First-principles data

HSE gives In3Hg2Li3Se8 in No. 81 a unit-cell edge length a of 6.049 angstrom, a unit-cell parameter c of 11.85 angstrom, a ρ of 5.356 g/cm^3, a mean NN distance of 2.580 angstrom and an average distance between Se and its 4 nearest neighbours of 2.602 angstrom.